At the HSE level, the P-Y pair (P_Si–Y_Hf) in hafnon (HfSiO₄) (remark: some electrons of P_Si–Y_Hf(-4) may be the host's own; P_Si–Y_Hf(-4) may not be converged) shows a net magnetic moment of the defect with charge -4 of 0 μB.
According to r²SCAN, a (110)-oriented chalcopyrite AgGaS₂ surface (S termination above AgGa) has a vertical relaxation of surface sulfur (negative towards the centre of the slab) of 0.36 Å.
According to r²SCAN with HSE06 band edges, interstitial O in Ag2W2O7 [P-1] has a number of unpaired electrons in the +1 charge state of 1, a number of unpaired electrons in the 0 charge state of 2, a number of unpaired electrons in the -1 charge state of 1 and a number of unpaired electrons in the -2 charge state of 0.00.
At the r²SCAN with HSE06 band edges level, a C-on-O substitution in triclinic Na₄GeO₄ [P1̄] (site 2i at 0.35 0.85 0.93) (remark: further charges may be stable) shows a number of unpaired electrons in the +4 charge state of 0.00, a number of unpaired electrons in the +3 charge state of 1, a number of unpaired electrons in the +1 charge state of 1, a number of unpaired electrons in the 0 charge state of 2 and a number of unpaired electrons in the -1 charge state of 1.
At the r²SCAN level, a (100)-oriented tetragonal Sc₂Rh₅ZnB₂ surface [P4/mbm] (Sc termination above Rh and, on the other side, B termination above Rh) shows a mean surface excess energy per unit area of 2.32 J m-2 and a mean direction-averaged surface stress (tensile positive) of 1.3 N/m.
At the r²SCAN+rVV10 level, a (001)-oriented orthorhombic PtSe₂ surface [Pbca] (Se termination above Pt, from the bulk band edges) shows an E_vac − E_CBM of 4.19 eV.
According to r²SCAN+rVV10 with HSE06 band edges, the H interstitial in cubic Sc₂GeSe₄ [Fd3̄m] (in the growth that favours it most) (remark: further charges may be stable) has a ΔEf(q = +1) with the Fermi energy at the VBM of 1.14 eV and a ΔEf(q = -1) with the Fermi energy at the VBM of 1.32 eV.
At the r²SCAN+rVV10 level, a (001)-oriented tetragonal Ag₂CdSnSe₄ surface [I4̄2m] (a half layer of Ag termination above 2 Se) shows a γ_surf of 0.32 J m-2.
According to HSE, a (110)-oriented orthorhombic Zn₂SnGeN₄ surface [Pmn2₁] (Sn termination above N, from the bulk band edges) has a valence band maximum below the vacuum level of 5.53 eV.
At the r²SCAN level, a (011̄2)-oriented rhombohedral Ni₃S₂ surface [R32] (Ni termination above 2 S) shows an electron work function of 5.27 eV.
According to r²SCAN with HSE06 band edges, a Mg-on-Ga substitution in cubic Ga₈SbAs₇ [F4̄3m] (site 16e at 0.62 0.62 0.62, in the growth that favours it most) has a defect formation energy at mid-gap of 0.37 eV.
At the r²SCAN+rVV10 level, orthorhombic PdSe₂ [Pbca] shows a monolayer thickness between outermost atomic centers of 1.52 Å, a bulk interlayer spacing of 3.85 Å and a shortest distance between atoms in adjacent layers of 3.27 Å.